First-principles data

orthorhombic intermetallic La<sub>4</sub>RuZn<sub>3</sub> (Pmm2) by SevenNet-l3i5 (machine-learned potential) → min. optical phonon freq. at Γ (imag. as negative) -25.08 cm^-1
RbK5As2 (P3m1) by DFT-PBEsol → min. optical phonon freq. at Γ (imag. as negative) 44.03 cm^-1
NiCu2Al4 (Cmmm) by MACE-MPA-0 (machine-learned potential) → min. optical phonon freq. at Γ (imag. as negative) 96.16 cm^-1
Ge2 N2 S1 Sc8 Se3 (C2/m, no. 12) by PET-OMAD-S (machine-learned potential) → min. optical phonon freq. at Γ (imag. as negative) 75.33 cm^-1
rhombohedral In<sub>2</sub>Al<sub>5</sub>As<sub>4</sub>Bi<sub>3</sub> (R3m) by PET-OMat-S (machine-learned potential) → min. optical phonon freq. at Γ (imag. as negative) 18.08 cm^-1
rhombohedral Y<sub>3</sub>Sc<sub>3</sub>B<sub>2</sub>N<sub>8</sub> (R3m) by DFT-PBEsol → min. optical phonon freq. at Γ (imag. as negative) -521.1 cm^-1
Ba4Co (Pm-3m) by MACE-MPA-0 (machine-learned potential) → min. optical phonon freq. at Γ (imag. as negative) 21.47 cm^-1
cubic Zr<sub>4</sub>IrRh<sub>3</sub>As<sub>4</sub> (zirconium iridium rhodium arsenide) (P-43m) by PET-OMAD-S+D3(BJ) (machine-learned potential) → min. optical phonon freq. at Γ (imag. as negative) 117.8 cm^-1
Pb2CoWO6 (Fm-3m) by PET-OMat-S (machine-learned potential) → min. optical phonon freq. at Γ (imag. as negative) -121.9 cm^-1
tetragonal Fe<sub>2</sub>ZrGe<sub>2</sub> (iron zirconium germanide) (I4/mmm) by PET-OMat-S (machine-learned potential) → min. optical phonon freq. at Γ (imag. as negative) 123.5 cm^-1
hexagonal intermetallic Y<sub>3</sub>FeGa<sub>5</sub> (P-62m) by DFT-PBEsol → min. optical phonon freq. at Γ (imag. as negative) 97.52 cm^-1
hexagonal intermetallic Y<sub>3</sub>MnAl<sub>3</sub>Pb<sub>2</sub> (P-62m) by MACE-MPA-0 (machine-learned potential) → min. optical phonon freq. at Γ (imag. as negative) 76.31 cm^-1
orthorhombic C<sub>5</sub>H<sub>5</sub>Br<sub>2</sub>N (Pca2<sub>1</sub>), at 3 GPa by rVV10 → min. optical phonon freq. at Γ (imag. as negative) 18.07 cm^-1
tetragonal ordered LiIn<sub>0.5</sub>Ga<sub>0.5</sub>Se<sub>2</sub> (I-42m) by DFT (LDA) → min. optical phonon freq. at Γ (imag. as negative) 49.97 cm^-1
monoclinic C<sub>2</sub>H<sub>6</sub>O<sub>6</sub> (P2<sub>1</sub>/c), at 6 GPa by PET-MAD-S 1.6+D3(BJ) (machine-learned potential) → min. optical phonon freq. at Γ (imag. as negative) 72.23 cm^-1
monoclinic ordered CaS<sub>0.8</sub>Se<sub>0.2</sub> (C2/m) by DFT-PBEsol → min. optical phonon freq. at Γ (imag. as negative) 103.2 cm^-1
hexagonal ZrTiCrC (zirconium titanium chromium carbide) (P-6m2) by SevenNet-l3i5 (machine-learned potential) (remark: doubtful: it relaxed to a cell whose proportions differ from the given one's by over 8%) → min. optical phonon freq. at Γ (imag. as negative) 54.06 cm^-1
orthorhombic sodium monouranate (Cmmm) by revPBE0 → min. optical phonon freq. at Γ (imag. as negative) 69.87 cm^-1
rhombohedral intermetallic Pt<sub>2</sub>CuAl<sub>4</sub> (R-3m) by SevenNet-0 (machine-learned potential) → min. optical phonon freq. at Γ (imag. as negative) 51.00 cm^-1
orthorhombic intermetallic Zr<sub>2</sub>AgAuZn<sub>4</sub> (Amm2) by MACE-MPA-0 (machine-learned potential) → min. optical phonon freq. at Γ (imag. as negative) 53.21 cm^-1
Ta2FeZn (P4/mmm) by DFT-r2SCAN → min. optical phonon freq. at Γ (imag. as negative) 103.8 cm^-1
orthorhombic BeZn<sub>3</sub>SeTe<sub>3</sub> (Amm2) by MACE-MPA-0+D3(BJ) (machine-learned potential) → min. optical phonon freq. at Γ (imag. as negative) 40.72 cm^-1
rhombohedral ordered Ga<sub>0.2</sub>Al<sub>0.8</sub>P<sub>0.2</sub>As<sub>0.8</sub> (R3m) by MACE-MPA-0 (machine-learned potential) → min. optical phonon freq. at Γ (imag. as negative) 49.78 cm^-1
tetragonal intermetallic ZrMo<sub>7</sub> (P4/mmm) by EAM (force field) → min. optical phonon freq. at Γ (imag. as negative) 147.7 cm^-1
monoclinic CuBi<sub>3</sub>O<sub>6</sub> (copper bismuth oxide) (P2/m) by MACE-MPA-0 (machine-learned potential) → min. optical phonon freq. at Γ (imag. as negative) 49.86 cm^-1
monoclinic Zr<sub>2</sub>CoPdSi<sub>2</sub> (zirconium cobalt palladium silicide) (C2/m) by DFT-PBEsol → min. optical phonon freq. at Γ (imag. as negative) 142.5 cm^-1
Ta3Co (Cmcm) by PET-OMat-S (machine-learned potential) → min. optical phonon freq. at Γ (imag. as negative) 56.13 cm^-1
tetragonal Sr<sub>2</sub>RhPt<sub>3</sub>Si<sub>4</sub> (strontium rhodium platinum silicide) (P-4m2) by DFT-HSE06 → min. optical phonon freq. at Γ (imag. as negative) 72.67 cm^-1
tetragonal intermetallic TiCo<sub>2</sub>Sn (P4/mmm) by DFT-PBEsol → min. optical phonon freq. at Γ (imag. as negative) 137.9 cm^-1
orthorhombic MgCd<sub>2</sub>SSe<sub>2</sub> (Cmc2<sub>1</sub>) by PET-OMat-S (machine-learned potential) → min. optical phonon freq. at Γ (imag. as negative) 39.70 cm^-1
trigonal ordered TaW<sub>0.5</sub>Mo<sub>0.5</sub>Co<sub>4</sub> (P3m1) by DFT-PBEsol → min. optical phonon freq. at Γ (imag. as negative) 49.69 cm^-1
rhombohedral BaAl<sub>2</sub>TiO<sub>6</sub> (barium aluminum titanium oxide) (R-3) by MACE-MPA-0+D3(BJ) (machine-learned potential) → min. optical phonon freq. at Γ (imag. as negative) 51.65 cm^-1